formula  symmetry  case  functional  distance from Te to Si (the 4 nearest Si) [Å]  stretching force constant between Te and Si (the 4 nearest Si) [eV/Å²]
3C-SiC  F-43m  Te on C's site, charge +2  PBEsol  2.34  14.8